Task: estimate the r²SCAN+rVV10 result for La- and Nb-codoped o-HfO2 (Pca2₁), La at 6.25% and Nb at 6.25% of the cation sublattice ((001) thin film under -2% biaxial strain, one quasirandom Hf28La2Nb2O64 supercell).
Answer: cell volume divided by the number of cation sites 32.90 Å³, mean polar off-site displacement of the anion sublattice from fluorite 0.294 Å and mean biaxial stress (tension positive) -9.7 GPa

Q: What does r²SCAN+rVV10 give for polar orthorhombic HfO2 (space group Pca2_1) with 3.12% of the cations replaced by Al and 1.56% of the anions replaced by F (mechanically free, single SQS configuration Hf31AlO63F, uniform polarization flip, spacer layers turn polar and polar layers turn into spacers)?
A: The volume per cation site at the transition state is 34.92 Å³ and the calculated band-gap energy (at the transition state) is 5.55 eV.

Task: estimate the r²SCAN+rVV10 result for polar orthorhombic (Pca21) Hf0.5Zr0.5O2 with Dy on 12.5% of the cation sites and compensating vacancies on 3.12% of the O sites (stress-free, one quasi-random Hf14Zr14Dy4O62 cell).
Answer: cell volume divided by the number of cation sites 34.26 Å³ and mean polar off-site displacement of the anion sublattice from fluorite 0.237 Å

Q: What does r²SCAN+rVV10 give for polar orthorhombic (Pca21) Hf0.5Zr0.5O2 with Sc on 6.25% of the cation sites and compensating vacancies on 1.56% of the O sites (+2% biaxially strained (001) film, disorder represented by a single Hf15Zr15Sc2O63 SQS, concerted polarization flip, polar and spacer layers exchanging roles)?
A: The volume per cation site at the transition state is 34.64 Å³ and the calculated band-gap energy (at the transition state) is 3.99 eV.